Calculations on antipolar orthorhombic (Pbca) ZrO2 with Mg on 6.25% of the cation sites and compensating vacancies on 3.12% of the O sites (clamped to the polar phase's (111) plane at -2% biaxial strain, in its own lowest orientation, one quasi-random Zr30Mg2O62 cell) with r2SCAN+rVV10 yield an average Bader charge of Mg of 1.77 e, an average Bader charge of Zr of 2.68 e and an average Bader charge of O of -1.35 e.